DFT results

At the GGA-PBEsol level, the band of the Si-H stretch of SiH bonded to three Si (2 modes per cell) at the reacting site before the step AsH3(g) → AsH2* + H* (at two bonded surface atoms (bare Si and bare Si)) on otherwise H-terminated Si(110) (1.3 nm² cell) shows an ω_harm (intensity-weighted mean) of 2081 cm⁻¹.

At the GGA-PBEsol level, the band of the Si-O stretch of OH bonded to Si (mixed with the motion of the slab's own bonds; the lower in wavenumber of 2 such; one mode per cell) at the reacting site before the step O-H* + SiHCl3 → O-SiHCl2* + HCl on amorphous SiO2 surface carrying 4.1 × 10¹⁴ OH/cm² (1.5 nm² cell) (remark: such values missed their lab check in r2SCAN+rVV10; one small patch, and a learned potential made the glass; less sure, as it couples to atoms that were held) shows a band position (harmonic approximation) of 899 cm⁻¹.